Computed values

LDA (VWN) run on layered LiNbO2, +3% axial strain in the [1-100] direction finished: theoretical bandgap = 1.36 eV